## SrRh2O6 (P-31m), neutral Sr interstitial, 27-atom cell, from the pure elements
r²SCAN+D3(BJ)-ATM results
formation energy: -4.78 eV